We ran DFT (r2SCAN) on Y3P2S (space group Immm) and found that its bulk elastic modulus is 93 GPa.
When tetragonal Na2CeMnO4 (space group I-4m2) is calculated with r2SCAN+U, the bulk elastic modulus is 96 GPa.
When LiNbO3-type ZnSnO3 (space group R3c) is calculated with r2SCAN+rVV10, the bulk elastic modulus is 199 GPa.
We ran r2SCAN+rVV10 on rhombohedral HgSiF6 (space group R-3) and found that its bulk elastic modulus is 43 GPa.
We ran r2SCAN+rVV10 on tetragonal Cu16Mg7PdGe8Te32 (space group I-42m) and found that its bulk elastic modulus is 54 GPa.
We ran r2SCAN+U on monoclinic HfV3O9 (space group Cc) and found that its bulk elastic modulus is 37 GPa.
When orthorhombic Ge4AsTe5 (space group Immm) is calculated with r2SCAN+rVV10, the bulk elastic modulus is 57 GPa.
When orthorhombic LiGeAsTe (space group Pca2_1) is calculated with DFT (r2SCAN), the bulk elastic modulus is 33 GPa.